Calculated properties

compound	system	method	remark	activation barrier from the adsorbed state [eV]	transition-state energy relative to the separated reactants [eV]	activation energy of the reverse reaction starting from the adsorbed products [eV]	overall kinetic barrier for reaction and desorption (largest cumulative climb between any state and a later one) [eV]
H-passivated Si(100)-(2×1), each dimer atom bonded to one H	reaction Si-H* + Hf(OMe)4 → Si-Hf(OMe)3* + MeOH (ligand exchange on a hydrogen-ended surface), 1.18 nm² simulation cell	HSE06-D3(BJ)//r2SCAN+rVV10	not checked against measurements	1.11	0.52	0.79	1.11